DFT results

* Fe (space group Fm-3m), neutral H_i, 27-site supercell: DFT (PBEsol) DOS near EF (about ±0.4 eV) 1.558 states/eV per atom, spin polarization near the Fermi level -0.04 %, cell spin magnetic moment 0.102 μB, largest atomic spin magnetic moment 0.124 μB